| crystal | space group | theory | result |
|---|---|---|---|
| YSc4Ru5 | No. 123 | r2SCAN meta-GGA | number of electrons in occupied 4d states per Y atom 2.1; barycentre of the filled part of the Y 4d band referenced to the Fermi energy -1.97 eV; number of electrons in occupied 3d states per Sc atom 1.8; barycentre of the filled part of the Sc 3d band referenced to the Fermi energy -1.76 eV; number of electrons in occupied 4d states per Ru atom 7.6; barycentre of the filled part of the Ru 4d band referenced to the Fermi energy -1.59 eV |
| Ta6PtIn | No. 200 | r2SCAN meta-GGA | number of electrons in occupied 5p states per In atom 2.5; barycentre of the filled part of the In 5p band referenced to the Fermi energy -3.51 eV |
| CaZnSbF | No. 129 | r2SCAN meta-GGA | number of electrons in occupied 3d states per Zn atom 10; normalized first moment of the occupied Zn 3d projected density of states about the VBM -7.79 eV; number of electrons in occupied 5s states per Sb atom 1.8; normalized first moment of the occupied Sb 5s projected density of states about the VBM -9.51 eV; number of electrons in occupied 5p states per Sb atom 4.7; normalized first moment of the occupied Sb 5p projected density of states about the VBM -2.71 eV |
| Er7Au2Te2 | No. 12 | r2SCAN meta-GGA | number of electrons in occupied 5d states per Er atom 2.1; barycentre of the filled part of the Er 5d band referenced to the Fermi energy -2.11 eV; number of electrons in occupied 5d states per Au atom 9.4; barycentre of the filled part of the Au 5d band referenced to the Fermi energy -5.41 eV; number of electrons in occupied 5s states per Te atom 1.6; barycentre of the filled part of the Te 5s band referenced to the Fermi energy -12.61 eV |
| RbInZrBr6 | No. 163 | r²SCAN+rVV10 | number of electrons in occupied 4p states per Br atom 5.4; normalized first moment of the occupied Br 4p projected density of states about the VBM -2.30 eV |
| Na3Tl3SnO8 | No. 166 | r2SCAN meta-GGA | number of electrons in occupied 6s states per Tl atom 0.8; normalized first moment of the occupied Tl 6s projected density of states about the VBM -4.93 eV; number of electrons in occupied 6p states per Tl atom 0.7; normalized first moment of the occupied Tl 6p projected density of states about the VBM -2.55 eV; number of electrons in occupied 5s states per Sn atom 0.7; normalized first moment of the occupied Sn 5s projected density of states about the VBM -5.51 eV |
| Mo2AsP3 | No. 8 | r2SCAN meta-GGA | number of electrons in occupied 3p states per P atom 3.3; barycentre of the filled part of the P 3p band referenced to the Fermi energy -4.54 eV |
| C18H12Br2F4N2 | No. 2 | r²SCAN+rVV10 | number of electrons in occupied 2p states per C atom 2.7; normalized first moment of the occupied C 2p projected density of states about the VBM -4.84 eV; number of electrons in occupied 1s states per H atom 0.7; normalized first moment of the occupied H 1s projected density of states about the VBM -5.02 eV; number of electrons in occupied 2p states per N atom 3.6; normalized first moment of the occupied N 2p projected density of states about the VBM -3.17 eV |
| K4MgU3O12 | No. 229 | r2SCAN meta-GGA | number of electrons in occupied 3p states per K atom 6.0; normalized first moment of the occupied K 3p projected density of states about the VBM -11.55 eV; number of electrons in occupied 6d states per U atom 1.8; normalized first moment of the occupied U 6d projected density of states about the VBM -2.93 eV; number of electrons in occupied 5f states per U atom 2.5; normalized first moment of the occupied U 5f projected density of states about the VBM -1.65 eV |
| Hf2Co2Sn | No. 65 | r2SCAN meta-GGA | number of electrons in occupied 5d states per Hf atom 3.1; barycentre of the filled part of the Hf 5d band referenced to the Fermi energy -2.43 eV; number of electrons in occupied 3d states per Co atom 7.9; barycentre of the filled part of the Co 3d band referenced to the Fermi energy -2.03 eV; number of electrons in occupied 5s states per Sn atom 1.4; barycentre of the filled part of the Sn 5s band referenced to the Fermi energy -7.89 eV |
| Rh5CuIn4 | No. 123 | r2SCAN meta-GGA | number of electrons in occupied 4d states per Rh atom 8.5; barycentre of the filled part of the Rh 4d band referenced to the Fermi energy -2.35 eV; number of electrons in occupied 3d states per Cu atom 9.7; barycentre of the filled part of the Cu 3d band referenced to the Fermi energy -2.22 eV; number of electrons in occupied 5s states per In atom 1.0; barycentre of the filled part of the In 5s band referenced to the Fermi energy -6.87 eV |
| KIn2AcBr6 | R3 | r²SCAN+rVV10 | number of electrons in occupied 3p states per K atom 6.0; normalized first moment of the occupied K 3p projected density of states about the VBM -12.81 eV; number of electrons in occupied 5s states per In atom 1.9; normalized first moment of the occupied In 5s projected density of states about the VBM -2.12 eV; number of electrons in occupied 5p states per In atom 0.8; number of electrons in occupied 6d states per Ac atom 1.6 |
| La2Au2Al | No. 12 | r2SCAN meta-GGA | number of electrons in occupied 5d states per La atom 2.2; barycentre of the filled part of the La 5d band referenced to the Fermi energy -2.10 eV; number of electrons in occupied 4f states per La atom 0.2; barycentre of the filled part of the La 4f band referenced to the Fermi energy -1.85 eV; number of electrons in occupied 5d states per Au atom 9.5; barycentre of the filled part of the Au 5d band referenced to the Fermi energy -5.10 eV |
| Ti15NbO32 | No. 115 | r²SCAN+U | number of electrons in occupied 3d states per Ti atom 1.9; barycentre of the filled part of the Ti 3d band referenced to the Fermi energy -6.29 eV; number of electrons in occupied 4d states per Nb atom 2.5; barycentre of the filled part of the Nb 4d band referenced to the Fermi energy -7.15 eV; number of electrons in occupied 2p states per O atom 4.9; barycentre of the filled part of the O 2p band referenced to the Fermi energy -5.50 eV |
| EuCm3(PO4)4 | No. 8 | r2SCAN meta-GGA | Cm 5f orbital occupancy per atom 7.1; center of gravity of occupied Cm 5f states relative to the valence band edge E_v -0.51 eV; number of electrons in occupied 3p states per P atom 1.0; normalized first moment of the occupied P 3p projected density of states about the VBM -5.55 eV; number of electrons in occupied 2p states per O atom 4.9; normalized first moment of the occupied O 2p projected density of states about the VBM -3.13 eV |
| Rb3LiTl2F9 | No. 164 | r2SCAN meta-GGA | number of electrons in occupied 4p states per Rb atom 6.0; barycentre of the filled part of the Rb 4p band referenced to the Fermi energy -10.70 eV; number of electrons in occupied 6s states per Tl atom 0.9; barycentre of the filled part of the Tl 6s band referenced to the Fermi energy -6.06 eV; number of electrons in occupied 6p states per Tl atom 0.6; barycentre of the filled part of the Tl 6p band referenced to the Fermi energy -5.89 eV |